DFT results

Crystal  Symmetry  Case  Method  Remark  Result
clean Mo(110) surface  -  MoOF4 adsorbed on a full inhibitor layer of butanethiol (bound by BuSH → C4H9S* + ½ H2; 5.9 per nm²), less one molecule per cell,, 1.54 nm² supercell  r2SCAN+rVV10  not checked against measurements; it binds more strongly between the inhibitors; the adsorbed precursor is ionized, so this holds only at about one per cell  molecular adsorption energy (negative if bound) -1.68 eV
rutile TiO2 supercell (16 formula units) with 1 La and 1 Ta substituting for Ti atoms  -  lowest-energy arrangement identified, zero stress, space group P1, ideal rutile cell setting with a ≤ b  r2SCAN+rVV10  not checked against measurements; the rutile cell is partly reconstructed; the rutile cell can't hold a distortion that may lower it; undoped rutile TiO2 comes out much too soft; includes local shifts around the defects  mean polar displacement of Ti along a 0.088 Å; mean polar displacement of Ti along b 0.055 Å; mean polar displacement of Ti along c 0.017 Å
B4 zinc oxide  -  Bi-on-Zn substitution, charge +3, atom: O with 3 Zn at 2.05 to 2.13 Å and 1 Bi at 2.06 Å, 2.1 Å from the defect  r2SCAN  -  Bader charge of O (ground state) -1.15 e
clean W(110) surface  -  surface W atom (bonded to 10 W, and to Cl of the adsorbate; level with the adsorbate-free surface's top heavy atom; one of 5 alike) beside the adsorbed product of the step MoO2Cl* → MoO2* + Cl* (earlier: MoO2Cl2 dissociates at its bond to Cl), coverage 0.88 × 10¹⁴ cm⁻²  r2SCAN+rVV10  the product may have lower forms  shortest bond length W-W 2.66 Å; longest bond length W-W 3.16 Å; bond length W-Cl (to the adsorbate) 2.57 Å
gas-phase dissociative ionization e⁻ + SnHMe → SnMe⁺ + H + 2 e⁻  -  -  r2SCAN-D4//ωB97X-D3(BJ)  not checked against measurements  thermochemical threshold energy at 0 K 9.40 eV
amorphous-phase InGaZnO4  -  In atom (bonded to 6 O at 2.11 to 2.40 Å), quenched, defect-free, sample ID 8  LAK on r2SCAN geometries  such values missed their lab check, which had only other elements; a learned potential made the glass  quadrupole coupling C_Q of ¹¹⁵In 149 MHz
CH3C(O)CHO adsorbed on the Cu(111) surface  -  -  detailed balance with unit sticking on r2SCAN+rVV10//rev-vdW-DF2  the same calculation in rev-vdW-DF2 missed its lab check on binding energies  log10 of the desorption rate constant in s⁻¹ (200 °C) 1.5; log10 of the desorption rate constant in s⁻¹ (300 °C) 4.4; log10 of the desorption rate constant in s⁻¹ (400 °C) 6.5
pristine TiN(100)  -  reaction [C6H5N]H* + WF6 → [C6H5N]WF5* + HF at a full inhibitor layer of aniline (bound by aniline → C6H6N* + ½ H2; 4.5 per nm²), less one molecule per cell,, 1.78 nm² supercell  rev-vdW-DF2//r2SCAN+rVV10  not checked against measurements  reaction energy (from the separated reactants to the adsorbed products) -1.21 eV; reaction energy (from the separated reactants to the separated products) -0.70 eV
copper dialuminide  I4/mcm, #140  off-stoichiometric, +0.2 at.% Cu  RPBE + transition-state theory with r2SCAN vibrations  the same calculation in r2SCAN missed its lab check on diffusion in compounds; a lower path may exist  Arrhenius activation energy at 300 °C of the net-transport (not tracer) diffusivity of Al (in the basal plane) 1.49 eV; log10 of the net-transport (not tracer) diffusivity of Al in cm²/s at 100 °C (in the basal plane) -22.5; log10 of the net-transport (not tracer) diffusivity of Al in cm²/s at 300 °C (in the basal plane) -15.5; log10 of the net-transport (not tracer) diffusivity of Al in cm²/s at 400 °C (in the basal plane) -13.6
GaZr  I4_1/amd, #141  r2SCAN-relaxed structure  r2SCAN with spin–orbit coupling + Boltzmann transport with a constant relaxation time  the same calculation in r2SCAN missed its lab check on Hall coefficients for a constant mean free path; the mean Hall coefficient's sign depends on the scattering that is assumed; so anisotropic that a polycrystal's value can lie far from the mean  ordinary weak-field Hall coefficient at 295 K (negative if electron-like) (field along a) 0.726 ×10⁻¹⁰ m³/C; ordinary weak-field Hall coefficient at 295 K (negative if electron-like) (field along c) 0.911 ×10⁻¹⁰ m³/C; ordinary weak-field Hall coefficient at 295 K (negative if electron-like) (averaged over directions) 0.788 ×10⁻¹⁰ m³/C
gas-phase reaction Si(OCH3)3(CH2CH2CH3) + cyclo[OSiH2OSiH2] → Si(OCH3)2(CH2CH2CH3)(OSiH2OSiH2OCH3)  -  second reactant: a molecular model of a siloxane ring of two Si; surface modeled: silica  transition-state theory with Eckart tunneling on r2SCAN-D4//ωB97X-D3(BJ)  not checked against measurements; overstated, as the saddle lies below the reactants  log10 of the rate constant in cm³ molecule⁻¹ s⁻¹ (100 °C, high-pressure limit) -16.4; log10 of the rate constant in cm³ molecule⁻¹ s⁻¹ (200 °C, high-pressure limit) -16.3; log10 of the rate constant in cm³ molecule⁻¹ s⁻¹ (300 °C, high-pressure limit) -16.3; log10 of the rate constant in cm³ molecule⁻¹ s⁻¹ (400 °C, high-pressure limit) -16.2
α-cristobalite SiO2 (101) with silanol number αOH = 4.9 nm⁻² (single silanols)  -  O atom (in Cl3HHfLaO2; bonded to Hf and La) of the adsorbed product of the step La-O-H* + HfCl4 → La-O-HfCl3* + HCl (earlier: LaCp3 binds at O-H and loses Cp as CpH, then H2O replaces the grafted group's Cp with OH, releasing CpH (twice)), coverage 0.61 × 10¹⁴ cm⁻²  PBEsol ΔSCF on r2SCAN+rVV10 geometries  its lab check passed, but had no case like this; the product may have lower forms  core-level O 1s binding energy (from the vacuum level of the adsorbate-free surface, calibrated to one measured line) 535.55 eV; core-level O 1s binding-energy shift (relative to the substrate's own line) -2.40 eV
hydroxylated monoclinic HfO2(-111) surface (2.3 terminal OH/nm², 2.3 bridging OH/nm²)  -  Hf atom (in C6H18HfN3; bonded to 3 N, and to 2 O of the surface) of reacted Hf(NMe2)4 (split into C6H18HfN3 (on Hf and O) and C2H7N (with H from the slab, with no bond to the surface)), coverage 0.76 × 10¹⁴ cm⁻²  HSE06 ΔSCF on r2SCAN+rVV10 geometries  its lab check passed, but had no case like this; other products may be lower; less sure for a transition metal in a compound  core-level Hf 4f7/2 binding-energy shift (relative to the substrate's own line) -0.74 eV
gaseous MoMe(CO)2  -  name: dicarbonyl(methyl)molybdenum  binary-encounter-Bethe (BEB) theory on Hartree-Fock orbitals with an ωB97M-V threshold  not checked against measurements; Hartree-Fock's electronic state may differ from DFT's  total electron-impact ionization cross section at 8 eV 0.131 Å²; total electron-impact ionization cross section at 10 eV 0.728 Å²; total electron-impact ionization cross section at 12 eV 1.64 Å²; total electron-impact ionization cross section at 15 eV 2.98 Å²; total electron-impact ionization cross section at 20 eV 5.72 Å²; total electron-impact ionization cross section at 30 eV 9.94 Å²
aqueous cleavage of the Si-H bond of Si(SiH3)(CH3)(OH)-H (a cluster model of silicon with carbon) by HF  -  3 extra explicit H2O, [etchant] = 1 M, associative pathway  PBE0-D3(BJ)/SMD//B3LYP-D4  this method missed its lab check; in ωB97M-V/SMD it lies below a neighboring minimum, so is no barrier from that side  Gibbs energy of the first transition state relative to the separated reactants (Si-F forms and 2 H transfers, 25 °C) 68.8 kJ/mol
hydroxylated MgO(111), with 13.1 bridging OH per nm²  -  band of the O-H stretch of weakly hydrogen-bonded OH bonded to Hf and three Mg (2 modes per cell) at the reacting site after the step O-H* + HfCl4 → O-HfCl3* + HCl, cell area 0.9 nm²  r2SCAN+rVV10  such values missed their lab check in r2SCAN+rVV10; the product may have lower forms  harmonic wavenumber of the band's lowest mode 3678 cm-1; harmonic wavenumber of the band's highest mode 3682 cm-1
Cl2 adsorbed on fluorinated β-Ga2O3(010), with 2.9 terminal F and 8.7 bridging F per nm²  -  coverage 0.73 per nm², intact  r2SCAN+rVV10  the surface is metastable, as it has a lower form  shortest bond from adsorbate Cl to surface Ga 2.58 Å; largest change in Cl-Cl bond length on adsorption 0.021 Å
thermal atomic layer deposition of ruthenium on Ru(10-15) with (ethylbenzene)(1,3-butadiene)ruthenium (EBBDRu) as the precursor and H2 as the co-reactant  -  doses: 10 Pa for 2 s then 100 Pa for 10 s, with 5 s purges, PhEt: ethylbenzene  a mean-field microkinetic model on RPBE//rev-vdW-DF2 (worse than guessing on published processes)  this model missed its lab check; every site acts as a step edge in the model; the precursor already loosens a ligand as it lands; the model has no sink for the precursor's carbon, so any that stays limits growth; no growth of Ru, with solid C favoured; that may be false, as this functional puts deposition too far uphill  net Ru growth per cycle (100 °C) 0.00 atoms/nm²
GaN (wurtzite), B content 4.17% of cation sites  -  (0001) monodomain film, in-plane biaxial strain +1%, a single quasi-random Ga46B2N48 configuration  LDA  not checked against measurements  elastic constant C11 357 GPa; elastic constant C12 124 GPa; elastic constant C13 98 GPa; elastic constant C33 399 GPa; elastic constant C44 101 GPa
isolated neutral Sc–Tl atom pair  -  lowest electronic state found, positive when Tl carries the partial positive charge  scalar-relativistic r2SCAN  -  dipole moment (0.7 Å apart) -3.00 D; dipole moment (0.8 Å apart) -2.39 D; dipole moment (0.9 Å apart) -2.26 D; dipole moment (1 Å apart) -4.09 D; dipole moment (1.1 Å apart) -5.01 D; dipole moment (1.2 Å apart) -1.79 D
dissociation step SiCl3OH(a) → SiCl3(a) + OH(a) on the Si-terminated (10-11) slab of hexagonal MoSi2  -  -  harmonic transition-state theory on r2SCAN+rVV10//rev-vdW-DF2  the same calculation in rev-vdW-DF2 missed its lab check on barriers  log10 of the forward rate constant in s⁻¹ (200 °C) 4.1; log10 of the forward rate constant in s⁻¹ (300 °C) 5.3; log10 of the forward rate constant in s⁻¹ (400 °C) 6.2; log10 of the backward rate constant in s⁻¹ (300 °C, per site at unit coverages) 2.5; log10 of the reaction probability per collision from the gas (300 °C) -6.8
the gas-phase dissociative ionization e⁻ + EtNH2 → CH2NH2⁺ + CH3 + 2 e⁻  -  parent molecule: ethylamine  ωB97M-V//ωB97X-D3(BJ)  -  thermochemical threshold energy at 0 K 9.71 eV
HZO  Pc, #7  defect pair of an Al-on-Hf substitution and an interstitial H atom, alloy with ordered site occupancies, energetically preferred defect structure taken separately for each charge  HSE06  not checked against measurements  transition level above the valence band top at a hydrostatic volume change of -1.5% (0/-2) 4.432 eV; transition level above the valence band top at a hydrostatic volume change of +1.5% (0/-2) 4.390 eV; transition level above the valence band top at -2% biaxial strain in the (001) plane (0/-2) 4.376 eV; transition level above the valence band top at +2% biaxial strain in the (001) plane (0/-2) 4.383 eV; transition level above the valence band top at -1% strain under uniaxial stress along [100] (0/-2) 4.374 eV; transition level above the valence band top at +1% strain under uniaxial stress along [100] (0/-2) 4.439 eV
surface-hydroxylated (0001) α-Al2O3 (areal density of bridging OH = 15.3 nm⁻²)  -  Zr atom (bonded to 4 I, and to 3 O of the surface) of intact adsorbed ZrI4, coverage 0.73 × 10¹⁴ cm⁻²  r2SCAN ΔSCF on r2SCAN+rVV10 geometries  not checked against measurements; less sure for a transition metal in a compound  core-level Zr 3d5/2 binding-energy shift (relative to Zr bonded to 4 I in gaseous ZrI4) -1.96 eV; initial-state part of the Zr 3d5/2 shift (relative to Zr bonded to 4 I in gaseous ZrI4) -1.18 eV; final-state (screening) part of the Zr 3d5/2 shift (relative to Zr bonded to 4 I in gaseous ZrI4) -0.78 eV
zircon-type hafnium silicate  -  Si monovacancy, charge -2, spin 1, about C2 symmetry, nucleus: Hf with 8 O at 1.93 to 2.37 Å, 4.42 Å from the atom with the most spin, mean of 2 alike  PBEsol on HSE06 geometries  this charge is never the stable one  net spin on the atom (in its Voronoi cell) 0.005 electrons
surface reaction HCOOH_ads → CHOH_ads + O_ads on single-crystal Rh(111)  -  -  harmonic transition-state theory on optB88-vdW//rev-vdW-DF2  the same calculation in rev-vdW-DF2 missed its lab check on barriers  log10 of the forward rate constant in s⁻¹ (200 °C) 1.2; log10 of the forward rate constant in s⁻¹ (300 °C) 3.1; log10 of the forward rate constant in s⁻¹ (400 °C) 4.4; log10 of the backward rate constant in s⁻¹ (300 °C, per site at unit coverages) 5.4; log10 of the reaction probability per collision from the gas (300 °C) -6.8
3C-SiC (F-43m) with P on 0.926% of the Si sites (4.5×10²⁰ cm⁻³)  -  periodic array of neutral dopants, at the undoped r2SCAN lattice, no spin-orbit coupling  LAK on r2SCAN geometries  not checked against measurements  Fermi level above the conduction band edge (undoped host with as many electrons in rigid bands) 0.295 eV; density of states at the Fermi level (undoped host with as many electrons in rigid bands) 2.4e+21 per eV per cm³
amorphous Si3N4 with 4.3 NH2 and 4.3 NH per nm², carrying the product of Mo(C6H6)2 → Mo(C6H6)* + C6H6  -  reaction Mo(C6H6)* + H2 → Mo(H2)* + C6H6 (with the co-reactant's H-H bond parted), supercell area 1.16 nm², p_gas = 10 Pa  transition-state theory on r2SCAN+rVV10  not checked against measurements; a higher saddle may lie on the way; a lower path may exist; a structure isn't fully relaxed; includes a rearrangement of the surface; its edge-sharing tetrahedra may be unusually reactive; its electronic state is in doubt; one patch of a glass that a learned potential made; the adsorbed molecule has a nearly broken bond; the precursor's own reaction is doubtful; the products lie above the transition state; the saddle may be that of another motion; the slab has a lower form; with estimated vibrations  log10 of the prefactor of the reaction from the adsorbed state in s⁻¹ (250 °C) 12.7; log10 of the rate constant of the reaction from the adsorbed state in s⁻¹ (250 °C) -7.4
organosilicate glass (SiCOH) with CH2 as a quarter of its bridges (modelled as Si32C16O48H32)  -  reaction Si-O + NH3 → Si-NH2 + H-O of one molecule with one Si-O bond, at one 1.62 Å bond picked as typical, with the attacked Si bonded to 4 O, and the leaving O to 2 Si at an angle of 144° to the bond, at the transition state  r2SCAN+rVV10  the glass is a bond-switching model  imaginary wavenumber with the rest of the glass held still 190 cm-1; distance from the attacked Si to the leaving O 1.98 Å; distance from the attacked Si to the molecule's N 1.84 Å; distance from the molecule's N to the transferred H 1.55 Å; distance from the leaving O to the transferred H 1.04 Å
amorphous InGaZnO_x (In/Ga/Zn molar ratio 3/1/1)  -  In atom (bonded to 6 O at 2.13 to 2.27 Å), quenched, defect-free, sample ID 3  HSE06 on r2SCAN geometries  such values missed their lab check, which had only other elements; a learned potential made the glass  quadrupole coupling C_Q of ¹¹⁵In -106 MHz
process MoO(NH3)(a) → Mo(NH2)(OH)(a) on a β-Mo2N(001) slab terminated by Mo/N  -  -  harmonic transition-state theory on optB88-vdW//rev-vdW-DF2  the same calculation in rev-vdW-DF2 missed its lab check on barriers; the program warned about an electronic state  log10 of the backward rate constant in s⁻¹ (300 °C) -0.8
gas-phase reaction Ir(acac)(CO)2 → Ir(acac)(CO) + CO  -  acac: acetylacetonato  CCSD(T)//PBE0-D3(BJ)  not checked against measurements  bond dissociation enthalpy at 298 K 284.5 kJ/mol